With DFT (PBEsol), we obtain for FeMnPt$_3$Ni (P4mm, tetragonal) (at 6 GPa) (remark: not the ground state; doubtful) a magnetocrystalline anisotropy (positive for an easy axis) of 0.150 meV/atom and a magnetocrystalline anisotropy per volume (positive for an easy axis) of 1.865 MJ/m³.

With PBEsol+D3(BJ), we obtain for zinc blende InN (+6.75% [110]/[001] shear strain) an energy relative to the unstrained cell of 16.16 meV/atom and a shear stress of 4.942 GPa.